Cu3ZnV4O14 (P1) by r2SCAN+U -> formation energy -1.88 eV per atom
Ca3Rh2Ge4 (C2/m) by DFT (r2SCAN) -> formation energy -0.76 eV per atom
Ni6Be5B (Cmmm) by DFT (r2SCAN) -> formation energy -0.40 eV per atom
Cu3SnSe3S (Cm) by DFT (r2SCAN) -> formation energy -0.36 eV per atom
V12Rh3Si (Pmmm) by DFT (r2SCAN) -> formation energy -0.40 eV per atom
Ba3Cu2Zn (P4/mmm) by DFT (r2SCAN) -> formation energy 0.03 eV per atom
LaIrGeSi2 (I4mm) by DFT (r2SCAN) -> formation energy -0.86 eV per atom
ordered FeGa0.25Al0.75 (Pmmm) by DFT (r2SCAN) -> formation energy -0.22 eV per atom
Cu(NO3)2 (P-1) by r2SCAN+U+rVV10 -> formation energy -0.45 eV per atom; vs experiment: Cu(NO3)2 (phase not stated): formation enthalpy -303 kJ/mol (298 K)
C8H18Cl3O5Pr (P-1) by r2SCAN+rVV10 -> formation energy -0.69 eV per atom
ZrVFe (Amm2) by DFT (r2SCAN) -> formation energy -0.10 eV per atom
Sr2AgZn7 (P-4m2) by DFT (r2SCAN) -> formation energy -0.23 eV per atom
K4RaU3O12 (R-3m) by DFT (r2SCAN) -> formation energy -3.01 eV per atom
Fe3Rh4Ga (P4/mmm) by DFT (r2SCAN) -> formation energy -0.39 eV per atom
ordered Cs0.5Li0.5GaH4 (R-3) by DFT (r2SCAN) -> formation energy -0.21 eV per atom
SrSnGe2S6 (C2/c) by r2SCAN+rVV10 -> formation energy -0.78 eV per atom